Calculations on an O atom (neighbours Ga at 1.87 Å (which has 4 O), Zn at 1.95 Å (4 O), Zn at 2.24 Å (5 O), In at 2.26 Å (6 O); 2.58 Å from the defect) at an O vacancy (charge +2; the missing O was bonded to 1 In, 1 Ga and 2 Zn; nearest metals Zn at 2.2 Å, Zn at 2.4 Å, Ga at 2.5 Å, In at 2.6 Å and Ga at 3.5 Å) in InGaZnO₄ (amorphous) with r²SCAN with a full core hole (remark: such values missed their lab check; a learned potential made the glass) yield a shift of the onset of the O K-edge absorption (relative to the same atom without the defect) of -0.28 eV and a shift of the centroid of the O K-edge absorption (relative to the same atom without the defect) of -0.08 eV.
Calculations on an O atom (neighbours Zn at 1.93 Å (which has 4 O), Zn at 1.95 Å (4 O), Zn at 2.17 Å (4 O), In at 2.20 Å (5 O); 2.61 Å from the defect) at an O vacancy (charge +2; the missing O was bonded to 1 In and 3 Zn; nearest metals In at 1.9 Å, Zn at 2.2 Å, Zn at 2.6 Å, Zn at 3.0 Å and Zn at 3.3 Å) in a-In-Zn-O (cation ratio In:Zn = 1:1) with r²SCAN with half a core hole (remark: such values missed their lab check; a learned potential made the glass; includes a lasting rearrangement of the glass) yield a shift of the onset of the O K-edge absorption (relative to the same atom without the defect) of 0.55 eV and a shift of the centroid of the O K-edge absorption (relative to the same atom without the defect) of 0.16 eV.
Calculations on an O atom (neighbours Zn at 1.96 Å (which has 4 O), In at 2.12 Å (6 O), In at 2.22 Å (6 O), In at 2.32 Å (5 O); 2.15 Å from the defect) at an O vacancy (charge 0; the missing O was bonded to 3 In and 1 Zn; nearest metals In at 1.8 Å, Zn at 2.1 Å, In at 2.3 Å, In at 2.3 Å and Ga at 3.3 Å) in amorphous In-Ga-Zn oxide (In:Ga:Zn = 2:1:1) with r²SCAN with half a core hole (remark: such values missed their lab check; a learned potential made the glass) yield a shift of the onset of the O K-edge absorption (relative to the same atom without the defect) of -0.49 eV and a shift of the centroid of the O K-edge absorption (relative to the same atom without the defect) of -0.08 eV.
With LAK with a full core hole on r²SCAN geometries, we obtain for an O atom (of a hydroxyl; neighbours Zn at 2.05 Å (which has 4 O), In at 2.21 Å (6 O), Zn at 2.30 Å (5 O); H at 0.996 Å; 1.0 Å from the defect) at interstitial H (charge +1; as a hydroxyl; nearest metals Zn at 2.4 Å, In at 2.7 Å, In at 2.7 Å, Zn at 2.8 Å and In at 2.9 Å) in a-In-Zn-O (cation ratio In:Zn = 2:1) (remark: such values missed their lab check; a learned potential made the glass; includes a lasting rearrangement of the glass) a shift of the onset of the O K-edge absorption (relative to the same atom without the defect) of 1.72 eV and a shift of the centroid of the O K-edge absorption (relative to the same atom without the defect) of 0.76 eV.
Calculations on an O atom (of a hydroxyl; neighbours Ga at 1.97 Å (which has 5 O), Ga at 1.99 Å (6 O); H at 0.970 Å; 0.97 Å from the defect) at interstitial H (charge +1; as a hydroxyl; nearest metals Ga at 2.5 Å, Ga at 2.5 Å, Ga at 2.7 Å, Ga at 3.3 Å and Ga at 3.5 Å) in amorphous In-Ga oxide (In:Ga = 1:2) with r²SCAN with half a core hole (remark: such values missed their lab check; a learned potential made the glass) yield a shift of the onset of the O K-edge absorption (relative to the same atom without the defect) of 1.79 eV and a shift of the centroid of the O K-edge absorption (relative to the same atom without the defect) of 1.07 eV.
Calculations on an O atom (neighbours In at 2.05 Å (which has 5 O), In at 2.09 Å (6 O), In at 2.10 Å (4 O); 2.18 Å from the defect) at an O vacancy (charge +2; the missing O was bonded to 4 In; nearest metals In at 2.2 Å, In at 2.4 Å, In at 2.7 Å, In at 2.8 Å and In at 3.5 Å) in a-In–Ga–Zn–O with cation ratio In:Ga:Zn = 10:1:1 with r²SCAN with half a core hole (remark: such values missed their lab check; a learned potential made the glass) yield a shift of the onset of the O K-edge absorption (relative to the same atom without the defect) of 0.04 eV and a shift of the centroid of the O K-edge absorption (relative to the same atom without the defect) of -0.03 eV.
Calculations on an O atom (neighbours Ga at 1.84 Å (which has 4 O), Ga at 1.95 Å (5 O), Ga at 2.06 Å (5 O); 3.13 Å from the defect) at an O vacancy (charge 0; the missing O was bonded to 1 In, 1 Ga and 1 Zn; nearest metals Ga at 1.5 Å, In at 1.6 Å, Zn at 2.2 Å, Ga at 3.3 Å and Ga at 3.6 Å) in a-In–Ga–Zn–O with cation ratio In:Ga:Zn = 1:4:1 with r²SCAN with half a core hole (remark: such values missed their lab check; a learned potential made the glass) yield a shift of the onset of the O K-edge absorption (relative to the same atom without the defect) of 0.03 eV and a shift of the centroid of the O K-edge absorption (relative to the same atom without the defect) of 0.15 eV.
With r²SCAN with a full core hole, we obtain for an O atom (neighbours In at 2.06 Å (which has 5 O), In at 2.08 Å (5 O), In at 2.08 Å (5 O); 2.52 Å from the defect) at an O vacancy (charge +2; the missing O was bonded to 4 In; nearest metals In at 2.4 Å, In at 2.4 Å, In at 2.4 Å, In at 2.5 Å and In at 3.1 Å) in In₂O₃ (amorphous) (remark: such values missed their lab check; a learned potential made the glass) a shift of the onset of the O K-edge absorption (relative to the same atom without the defect) of -0.25 eV and a shift of the centroid of the O K-edge absorption (relative to the same atom without the defect) of 0.31 eV.
With LAK with a full core hole on r²SCAN geometries, we obtain for an O atom (neighbours Ga at 1.82 Å (which has 3 O), Ga at 1.89 Å (4 O), Zn at 1.93 Å (3 O); 2.92 Å from the defect) at an O vacancy (charge +2; the missing O was bonded to 2 Ga and 2 Zn; nearest metals Ga at 2.5 Å, Zn at 2.6 Å, Zn at 3.0 Å, Ga at 3.1 Å and Zn at 3.1 Å) in a-Ga-Zn-O (cation ratio Ga:Zn = 1:1) (remark: such values missed their lab check; a learned potential made the glass) a shift of the onset of the O K-edge absorption (relative to the same atom without the defect) of -0.22 eV and a shift of the centroid of the O K-edge absorption (relative to the same atom without the defect) of -0.02 eV.
Calculations on an O atom (neighbours Zn at 2.01 Å (which has 4 O), Zn at 2.02 Å (4 O), In at 2.07 Å (4 O), Zn at 2.13 Å (5 O); 2.55 Å from the defect) at an O vacancy (charge 0; the missing O was bonded to 3 In and 2 Zn; nearest metals In at 1.5 Å, Zn at 2.2 Å, Zn at 2.3 Å, In at 2.6 Å and In at 2.6 Å) in a-In-Zn-O (cation ratio In:Zn = 1:5) with LAK with a full core hole on r²SCAN geometries (remark: such values missed their lab check; a learned potential made the glass) yield a shift of the onset of the O K-edge absorption (relative to the same atom without the defect) of -1.03 eV and a shift of the centroid of the O K-edge absorption (relative to the same atom without the defect) of -0.38 eV.
Calculations on an O atom (neighbours Zn at 1.90 Å (which has 4 O), In at 2.05 Å (5 O), In at 2.21 Å (4 O), In at 2.38 Å (6 O); 2.36 Å from the defect) at an O vacancy (charge 0; the missing O was bonded to 3 In; nearest metals In at 1.8 Å, In at 1.9 Å, In at 2.4 Å, Zn at 3.0 Å and In at 3.8 Å) in a-In-Zn-O (cation ratio In:Zn = 5:1) with LAK with a full core hole on r²SCAN geometries (remark: such values missed their lab check; a learned potential made the glass) yield a shift of the onset of the O K-edge absorption (relative to the same atom without the defect) of -0.55 eV and a shift of the centroid of the O K-edge absorption (relative to the same atom without the defect) of -0.35 eV.
Calculations on an O atom (neighbours Ga at 1.90 Å (which has 4 O), Zn at 2.02 Å (4 O), In at 2.10 Å (5 O), Zn at 2.41 Å (5 O); 2.47 Å from the defect) at an O vacancy (charge 0; the missing O was bonded to 1 In, 1 Ga and 2 Zn; nearest metals Zn at 1.6 Å, Zn at 1.7 Å, In at 2.2 Å, Ga at 2.4 Å and Zn at 2.8 Å) in amorphous In-Ga-Zn oxide (In:Ga:Zn = 1:3:6) with r²SCAN with a full core hole (remark: such values missed their lab check; a learned potential made the glass) yield a shift of the onset of the O K-edge absorption (relative to the same atom without the defect) of -0.25 eV and a shift of the centroid of the O K-edge absorption (relative to the same atom without the defect) of -0.15 eV.
With r²SCAN with half a core hole, we obtain for an O atom (of a hydroxyl; neighbours Ga at 1.92 Å (which has 4 O), Zn at 2.01 Å (4 O), Zn at 2.28 Å (5 O); H at 1.025 Å; 1.02 Å from the defect) at interstitial H (charge +1; as a hydroxyl; nearest metals Ga at 2.2 Å, Ga at 2.4 Å, Zn at 2.5 Å, Zn at 2.7 Å and Zn at 2.9 Å) in a-Ga-Zn-O (cation ratio Ga:Zn = 1:2) (remark: such values missed their lab check; a learned potential made the glass) a shift of the onset of the O K-edge absorption (relative to the same atom without the defect) of 1.68 eV and a shift of the centroid of the O K-edge absorption (relative to the same atom without the defect) of 1.05 eV.
With r²SCAN with a full core hole, we obtain for an O atom (neighbours Zn at 1.98 Å (which has 4 O), Zn at 2.02 Å (4 O), Zn at 2.10 Å (3 O), Zn at 2.16 Å (4 O), Zn at 2.30 Å (4 O); 2.86 Å from the defect) at an O vacancy (charge 0; the missing O was bonded to 4 Zn; nearest metals Zn at 1.5 Å, Zn at 1.5 Å, Zn at 1.9 Å, Zn at 2.4 Å and Zn at 3.4 Å) in a-Ga-Zn-O (cation ratio Ga:Zn = 1:5) (remark: such values missed their lab check; a learned potential made the glass) a shift of the onset of the O K-edge absorption (relative to the same atom without the defect) of -0.59 eV and a shift of the centroid of the O K-edge absorption (relative to the same atom without the defect) of -0.04 eV.
With r²SCAN with half a core hole, we obtain for an O atom (neighbours Ga at 1.86 Å (which has 4 O), Ga at 1.87 Å (5 O), In at 2.05 Å (5 O); 3.35 Å from the defect) at an O vacancy (charge 0; the missing O was bonded to 1 In and 2 Ga; nearest metals Ga at 1.3 Å, Ga at 1.4 Å, In at 2.6 Å, Ga at 3.3 Å and In at 3.7 Å) in a-In-Ga-O (cation ratio In:Ga = 1:5) (remark: such values missed their lab check; a learned potential made the glass) a shift of the onset of the O K-edge absorption (relative to the same atom without the defect) of -0.17 eV and a shift of the centroid of the O K-edge absorption (relative to the same atom without the defect) of 0.50 eV.
Calculations on an O atom (of a hydroxyl; neighbours Zn at 2.08 Å (which has 4 O), Zn at 2.08 Å (4 O), In at 2.17 Å (6 O); H at 0.987 Å; 0.99 Å from the defect) at interstitial H (charge +1; as a hydroxyl; nearest metals Zn at 2.5 Å, Zn at 2.5 Å, In at 2.6 Å, In at 2.7 Å and In at 2.8 Å) in amorphous In-Ga-Zn oxide (In:Ga:Zn = 1:3:2) with LAK with a full core hole on r²SCAN geometries (remark: such values missed their lab check; a learned potential made the glass) yield a shift of the onset of the O K-edge absorption (relative to the same atom without the defect) of 2.36 eV and a shift of the centroid of the O K-edge absorption (relative to the same atom without the defect) of 1.02 eV.
With LAK with a full core hole on r²SCAN geometries, we obtain for an O atom (neighbours Ga at 1.89 Å (which has 4 O), Ga at 1.91 Å (5 O), Ga at 2.05 Å (5 O); 2.55 Å from the defect) at an O vacancy (charge +2; the missing O was bonded to 3 Ga and 1 Zn; nearest metals Ga at 1.9 Å, Ga at 2.3 Å, Zn at 2.5 Å, Ga at 2.8 Å and Ga at 3.0 Å) in a-Ga-Zn-O (cation ratio Ga:Zn = 5:1) (remark: such values missed their lab check; a learned potential made the glass; includes a lasting rearrangement of the glass) a shift of the onset of the O K-edge absorption (relative to the same atom without the defect) of 0.09 eV and a shift of the centroid of the O K-edge absorption (relative to the same atom without the defect) of -0.26 eV.